Calculated properties

ordered MgS0.5Se0.5 in Pmmn / MACE-MPA-0 (machine-learned potential) / formation energy -1.33 eV atom⁻¹
V4NiGaC2 in P-6m2 / rSCAN / density of states within about 0.2 eV of the Fermi energy 0.582 states/eV per atom